Computed values

Calculations on an O atom (bonded to 1 In, 1 Ga and 2 Zn; 3.45 Å from the defect) at interstitial H (charge -1; as H on metal; nearest metals Zn at 1.6 Å, Zn at 2.0 Å, Zn at 2.6 Å, Ga at 3.1 Å and Ga at 3.2 Å) in amorphous InGaZnO4 of low density (5.53 g/cm³) with HSE06 on r²SCAN geometries (remark: such values missed their lab check; a learned potential made the glass; usually not the lowest form at this charge) yield an electric quadrupole coupling constant C_Q of the O-17 nucleus of 3.96 MHz.